PBE run on AgLiTaNbO6 (R3, No. 146), [0001] axis strained uniaxially by -2% finished: strain-induced change in total energy = 2.596 meV atom⁻¹, longitudinal stress in uniaxial tension (+) or compression (−) = -3.247 GPa
PBE+D3(BJ) run on rhombohedral InSe, [0001] axis strained uniaxially by -3% finished: strain-induced change in total energy = 2.790 meV atom⁻¹, longitudinal stress in uniaxial tension (+) or compression (−) = -1.072 GPa